Calculated properties

Ga dangling bond back-bonded to three As atoms near the Al₂O₃/In₀.₅Ga₀.₅As(110) interface, In₀.₅Ga₀.₅As side of interface 2, the lower (110) face of In₀.₅Ga₀.₅As against Al₂O₃, 0.8 Å in by HSE06 (remark: one site in one model; one charge is only metastable; this method failed its lab check on Si and SiC) → vertical trap level above E_V of In₀.₅Ga₀.₅As, charge state 0 → +1 0.61 eV, energy gained by relaxing the defect in charge state +1 from the geometry of charge state 0 0.62 eV, mass-weighted distortion ΔQ (+1/0) 5.5 amu^½ Å